First-principles data

crystal & symmetry & system & lab value & theory & remark & hole mass (harmonic mean over directions) [m_e] \\
\hline
SnSi$_5$C$_6$ & P3m1 & (0001) plane strained biaxially by -2.4%, remaining dimensions unchanged & - & TPSS & - & 0.590 \\
InAl2N3 & Cmc21 & - & - & DFT-PBEsol & doubtful & 0.682 \\
Pb$_2$HfTiO$_6$ & I4mm & - & - & DFT (r2SCAN) & - & 0.531 \\
8H-ZnS & - & biaxial ε$_∥$ = -1.5%, (10-10) plane & unstrained ZnS (phase not stated): hole mass = 0.59 m_e & RPBE+D3 & - & 0.415 \\
TiSiO$_4$ & P2 & (001) plane strained biaxially by +3.6%, remaining dimensions unchanged & - & revTPSS & doubtful & 2.551 \\
In$_5$PS$_4$Cl$_2$ & Amm2 & - & - & RPBE & - & 0.493 \\
CuGaAsCl & I212121 & -0.8% biaxial strain in the (100) plane & - & DFT-PBE & doubtful: the gap is so narrow that the bands may be inverted & 0.967 \\
Ba$_2$PbTiO$_6$ & Pmm2 & -1.2% [100] uniaxial strain & - & revTPSS & doubtful & 2.104 \\
Ga$_5$AlN$_6$ & R3 & - & - & DFT-PBE & - & 0.446 \\
HfZrTi$_2$O$_8$ & Cmm2 & - & - & DFT-PBEsol & - & 2.476 \\
NaAgB$_2$Se$_4$ & I422 & - & - & DFT-PBEsol & doubtful & 1.643 \\
GaAlO3 & R32 & -3.6% biaxial strain in the (11-20) plane, other dimensions held & - & DFT-PBEsol & doubtful & 1.520 \\
Li$_2$MnO$_2$F & Cc & - & - & DFT-PBEsol & doubtful: the gap is so narrow that the bands may be inverted & 1.614 \\
cubic perovskite RbCaBr$_3$ & - & - & - & DFT (LDA) & - & 1.239 \\
BaPbTi$_2$O$_6$ & Pmm2 & -2% [001] uniaxial strain & - & DFT-PBEsol & doubtful & 0.957 \\
Na$_2$Ca$_6$BiSbO$_{12}$ & R-3 & - & - & DFT-PBE & - & 2.513 \\